* monoclinic HfO2, Hf-site In paired with interstitial Li, charge -1, spin 1/2, about C1 symmetry, nucleus: O with 4 Hf at 2.14 to 2.24 Å, 3.84 Å from the atom with the most spin: DFT-HSE06 (remark: this charge is never the stable one) ¹⁷O A-tensor eigenvalue of smallest magnitude 0.86 MHz, intermediate-magnitude principal value of the ¹⁷O hyperfine tensor 1.33 MHz, principal component of A(¹⁷O) with the largest absolute value -9.08 MHz, core contribution to the ¹⁷O Fermi contact term 2.08 MHz